a parallel bilayer of BN sliding from Ab Bc to Ab Ca stacking, at +4% biaxial strain, sites lettered from the bottom, anions in capitals / DFT (LDA) (remark: not checked against measurements) / 2D elastic stiffness c11 (single layer) 229.6 N/m / 2D elastic stiffness c12 (single layer) 29.3 N/m
R-type WS2 homobilayer switching from AbA BcB to AbA CaC stacking by interlayer sliding, out-of-plane pressure of 2 GPa, stacking labeled bottom to top, anions in uppercase / DFT (LDA) (remark: not checked against measurements) / 2D elastic stiffness c11 (single layer) 158.4 N/m / 2D elastic stiffness c12 (single layer) 32.1 N/m
parallel-stacked bilayer H-MoTe2 sliding from AbA BcB to AbA CaC, out-of-plane pressure of 8 GPa, stacking labeled bottom to top, anions in uppercase / r²SCAN+rVV10 (remark: not checked against measurements) / 2D elastic stiffness c11 (single layer) 90.9 N/m / 2D elastic stiffness c12 (single layer) 20.8 N/m
α-In2Se3 homobilayer (both tetrahedrally coordinated sides at the outer surfaces) switching from AbBcA BaCcB to AbBcA CbAaC by interlayer sliding, out-of-plane pressure of 0.5 GPa, stacking labeled bottom to top, anions in uppercase / optB86b-vdW (remark: not checked against measurements) / 2D elastic stiffness c11 (single layer) 67.0 N/m / 2D elastic stiffness c12 (single layer) 26.5 N/m
R-type MoS2 homobilayer switching from AbA BcB to AbA CaC stacking by interlayer sliding, out-of-plane pressure of 0.5 GPa, stacking labeled bottom to top, anions in uppercase / DFT (LDA) (remark: not checked against measurements) / 2D elastic stiffness c11 (single layer) 146.7 N/m / 2D elastic stiffness c12 (single layer) 33.5 N/m